Computed values

Within HISS, a (1 0 0)-oriented tetragonal FrK₂NbO₄ surface [I4̄2m] (16.2 Å film) (remark: doubtful: it includes the strain energy of another functional's geometry) is found to have a γ_surf of 0.3 J m-2.
The point defect S_Se× in orthorhombic LiTlSSe [I2₁2₁2₁] (32-atom cell) was studied in PBE0+SOC, where its theoretical widest gap in the density of states around E_F equals 2.503 eV and its theoretical HOMO-LUMO gap equals 2.503 eV.